Simulation summary

cristobalite-type GeO$_{2}$ (P4$_{1}$2$_{1}$2, tetragonal); r2SCAN meta-GGA; crystal density 3.94 g/cm³; E$_{hull}$ (compound itself excluded from the hull) 72 meV per atom; E$_{coh}$ 4.93 eV atom⁻¹; vs experiment: GeO2 (phase not stated): density 4.25 g/cm³, cohesive energy 340.9 kcal/mol, or 4.928 eV per atom (atomization energy per formula unit)
Dy3GaO6 (Cmc21); r2SCAN meta-GGA; crystal density 8.23 g/cm³; E$_{hull}$ (compound itself excluded from the hull) -3 meV per atom
rhombohedral Ag$_{2}$TiTeO$_{6}$ (R3, rhombohedral); r²SCAN+rVV10; crystal density 6.24 g/cm³; E$_{hull}$ (compound itself excluded from the hull) 2 meV per atom; E$_{coh}$ 4.60 eV atom⁻¹
orthorhombic Ga$_{3}$BO$_{6}$ (Pnma, orthorhombic); r2SCAN meta-GGA; crystal density 5.72 g/cm³; E$_{hull}$ (compound itself excluded from the hull) 24 meV per atom; E$_{coh}$ 5.37 eV atom⁻¹
cubic YB$_{6}$ (Pm$\bar{3}$m, cubic); r2SCAN meta-GGA; crystal density 3.73 g/cm³; E$_{hull}$ (compound itself excluded from the hull) 14 meV per atom; E$_{coh}$ 6.34 eV atom⁻¹; total DOS at the Fermi energy 0.11 per eV per atom; vs experiment: density 3.71 g/cm³ (nominal MB6, borothermal reduction, pycnometry)
monoclinic NaSbP$_{2}$S$_{6}$ (P2$_{1}$, monoclinic); r²SCAN+rVV10; crystal density 2.92 g/cm³; E$_{hull}$ (compound itself excluded from the hull) 8 meV per atom; E$_{coh}$ 3.48 eV atom⁻¹
monoclinic Cu$_{2}$Al$_{2}$Te$_{3}$S (C2, monoclinic); r²SCAN+rVV10; crystal density 5.04 g/cm³; E$_{hull}$ (compound itself excluded from the hull) 33 meV per atom; E$_{coh}$ 3.79 eV atom⁻¹
Ba6Ag2Zn (Fmmm); r2SCAN meta-GGA; crystal density 4.66 g/cm³; E$_{hull}$ (compound itself excluded from the hull) 5 meV per atom; E$_{coh}$ 2.32 eV atom⁻¹; total DOS at the Fermi energy 1.00 per eV per atom
orthorhombic Li$_{2}$PbMgO$_{4}$ (Pmn2$_{1}$, orthorhombic); r2SCAN meta-GGA; crystal density 5.23 g/cm³; E$_{hull}$ (compound itself excluded from the hull) 47 meV per atom; E$_{coh}$ 4.25 eV atom⁻¹
orthorhombic TiSnO$_{4}$ (Cmmm, orthorhombic); r2SCAN meta-GGA; crystal density 5.67 g/cm³; E$_{hull}$ (compound itself excluded from the hull) 25 meV per atom; E$_{coh}$ 5.76 eV atom⁻¹
eta-W$_{3}$Co$_{3}$N; r2SCAN meta-GGA; crystal density 14.82 g/cm³; E$_{hull}$ (compound itself excluded from the hull) 81 meV per atom; E$_{coh}$ 6.18 eV atom⁻¹; total DOS at the Fermi energy 0.58 per eV per atom
rock-salt NaBr (Fm-3m); r²SCAN+rVV10; crystal density 3.33 g/cm³; E$_{hull}$ (compound itself excluded from the hull) -456 meV per atom; E$_{coh}$ 3.11 eV atom⁻¹; vs experiment: density 3.202 g/cm³ (cubic, single crystal, 300 K), cohesive energy 2.95 eV per atom
monoclinic Sr$_{2}$PdO$_{3}$ (C2/c, monoclinic); r2SCAN meta-GGA; crystal density 6.03 g/cm³; E$_{hull}$ (compound itself excluded from the hull) -41 meV per atom; E$_{coh}$ 4.99 eV atom⁻¹; vs experiment: Sr2PdO3 (Immm): density 6.06 g/cm³ (X-ray density, X-ray powder diffraction)
trigonal Bi$_{4}$GeS$_{4}$ (P$\bar{3}$m1, trigonal); r²SCAN+D4; crystal density 7.06 g/cm³; E$_{hull}$ (compound itself excluded from the hull) 94 meV per atom; total DOS at the Fermi energy 0.09 per eV per atom
tetragonal MgZn$_{3}$Se$_{4}$ (I$\bar{4}$2m, tetragonal); r2SCAN meta-GGA; crystal density 4.72 g/cm³; E$_{hull}$ (compound itself excluded from the hull) 11 meV per atom; E$_{coh}$ 3.02 eV atom⁻¹
monoclinic HgCd$_{2}$S$_{3}$ (Cc, monoclinic); r²SCAN+rVV10; crystal density 5.72 g/cm³; E$_{hull}$ (compound itself excluded from the hull) 18 meV per atom; E$_{coh}$ 2.69 eV atom⁻¹